Computed values

At the DFT-r2SCAN level, the (114) surface of HfVGe (I4/mmm) shows a specific surface energy of 2.20 J m⁻².